Computed values

- (100)-oriented HfAuAl surface (space group F-43m, cubic): r2SCAN meta-GGA surface energy per unit area 2.0 J/m²
- (01-12)-oriented Zr2W3Re surface (space group R-3m, rhombohedral): DFT-LDA surface energy per unit area 3.5 J/m²
- (010)-oriented TiSi39C40 surface (space group Pm, monoclinic): r2SCAN meta-GGA surface energy per unit area 2.8 J/m²
- (201)-oriented Pt27Cu5 surface (space group Cmmm, orthorhombic): r2SCAN meta-GGA surface energy per unit area 1.7 J/m²